Task: estimate the GGA-PBE result for AgLi5Cl6 in P-3m1, trigonal (remark: doubtful: it includes the strain energy of another functional's geometry).
Answer: enthalpy of formation -1.6 eV per atom

Q: What does GGA-PBEsol give for NbTiPb2O6 in P4/mmm, tetragonal (remark: doubtful: it includes the strain energy of another functional's geometry)?
A: The enthalpy of formation is -2.3 eV per atom.

Task: estimate the GGA-PBEsol result for YbPbS2 in R-3m (remark: doubtful).
Answer: enthalpy of formation -1.4 eV per atom

Q: What does GGA-PBEsol give for ZnNa2Se2 in Ibam, orthorhombic?
A: The enthalpy of formation is -0.9 eV per atom.

Task: estimate the rev-vdW-DF2 result for Sn2NiMgH6 in Amm2, orthorhombic.
Answer: enthalpy of formation 0.2 eV per atom

Task: estimate the r²SCAN result for Ta2LiAgO6 in Cmmm, orthorhombic.
Answer: enthalpy of formation -2.6 eV per atom

Task: estimate the GGA-PBE result for Zr3Hf2Se10 in R-3m, rhombohedral.
Answer: enthalpy of formation -1.0 eV per atom

Task: estimate the GGA-PBE result for WMoSe2Te2 in P-6m2, hexagonal (remark: doubtful: it includes the strain energy of another functional's geometry).
Answer: enthalpy of formation -0.3 eV per atom

Q: What does SevenNet-0 (machine-learned potential) give for AgYOSe in I41md, tetragonal?
A: The enthalpy of formation is -1.5 eV per atom.

Task: estimate the r²SCAN result for Sn2In in P2, monoclinic (remark: doubtful: it includes the strain energy of another functional's geometry).
Answer: enthalpy of formation 0.1 eV per atom

Q: What does GGA-PBEsol give for Nb2TiVO8 in Pmmm?
A: The enthalpy of formation is -2.7 eV per atom.

Task: estimate the r²SCAN result for ZrSiC2 in P3m1 (remark: doubtful: it includes the strain energy of another functional's geometry).
Answer: enthalpy of formation -0.2 eV per atom

Task: estimate the AM05 result for TaLi2SbO6 in R3, rhombohedral (remark: doubtful: it includes the strain energy of another functional's geometry).
Answer: enthalpy of formation -2.1 eV per atom

Q: What does GGA-PBE give for Pb3Si5C4 in P3m1, trigonal?
A: The enthalpy of formation is 0.8 eV per atom.

Task: estimate the GGA-PBEsol result for Mg3Li2As2Se in P4/mmm, tetragonal (remark: doubtful: it includes the strain energy of another functional's geometry).
Answer: enthalpy of formation -0.7 eV per atom

Q: What does rSCAN give for ZrHf2Si2N5 in I4/mmm, tetragonal (remark: doubtful: it includes the strain energy of another functional's geometry)?
A: The enthalpy of formation is -1.0 eV per atom.

Task: estimate the rVV10 result for Mn2SSe in P4mm, tetragonal.
Answer: enthalpy of formation -0.6 eV per atom

Task: estimate the PET-OMAD-S+D3(BJ) (machine-learned potential) result for TlGaSSe in P-6m2.
Answer: enthalpy of formation -0.3 eV per atom

Q: What does revTPSS give for NbSnHf2O8 in Amm2, orthorhombic (remark: doubtful: it includes the strain energy of another functional's geometry)?
A: The enthalpy of formation is -2.7 eV per atom.

Q: What does r²SCAN give for NiCoSi4 in Imma, orthorhombic?
A: The enthalpy of formation is -0.4 eV per atom.

Task: estimate the GGA-PBE result for NbVO4 in I-4m2, tetragonal.
Answer: enthalpy of formation -2.5 eV per atom

Q: What does GGA-PBEsol give for Pb2ZnSe3 in P3m1?
A: The enthalpy of formation is -0.4 eV per atom.

Task: estimate the GGA-PBEsol result for Cu4PtLu in F-43m, cubic.
Answer: enthalpy of formation -0.4 eV per atom

Q: What does PET-MAD-S 1.6 (machine-learned potential) give for AgLi2HF2 in P-3m1, trigonal?
A: The enthalpy of formation is -1.6 eV per atom.